DFT (r2SCAN) gives the neutral V_Sc defect in Sc₂Co₆B (scandium cobalt boride) (Fm3̄m) (simulation box of 36 atoms) a density of electronic states g(E) within roughly 0.4 eV on either side of the Fermi level of 0.716 states/eV per atom, a near-E_F spin polarization of -74.69 %, a total spin moment m_s of the cell of 21.88 μB and a largest single-site spin moment (m_max) of 1.297 μB.